DFT results

gaseous SiH(OEt)3, name: triethoxysilane
functional: ωB97X-D3(BJ)
maximum O–Si–O valence angle: 113 degrees